Computed values

Cu3AlGa2Te6 (Cm, #8) (Cm-type order, 33% pairs of dissimilar atoms) was studied in r²SCAN, where its energy of formation equals -0.28 eV/atom.